chalcopyrite BeSnAs2 | r2SCAN | density 5.18 g/cm³ | energy above competing phases -73 meV/atom | cohesive energy 3.45 eV/atom